* Mo₉CoB₆ [No. 87]: GGA-PBE largest local spin magnetic moment μ_spin 0.000 μ_B
* Hf₄MnSb [No. 124]: GGA-PBE largest local spin magnetic moment μ_spin 0.000 μ_B
* CdMnSSe [No. 8], under +3.6% shear between [010] and [001]: WC largest local spin magnetic moment μ_spin 4.000 μ_B
* MnHgSe₂ [No. 8], uniaxial strain ε = +2% along [001]: GGA-PBE largest local spin magnetic moment μ_spin 4.112 μ_B, E_strained − E_unstrained 1.343 meV/atom, σ (uniaxial, tension positive) 0.801 GPa